First-principles data

Q: What does r²SCAN give for AuCuDy2 in Fm-3m (+3% shear strain between [110] and [001])?
A: The magnetization M is 2.42 μB/atom.

Q: What does optPBE-vdW give for Fe6Pt4NiPd in I4/mmm?
A: The magnetization M is 1.63 μB/atom.